Formula & Space group & Theory & a-axis lattice constant [Å] & Unit-cell edge length c [Å] \\
\hline
Sr2Pd3InGe4 & P-4m2 & r²SCAN & 4.381 & 10.78 \\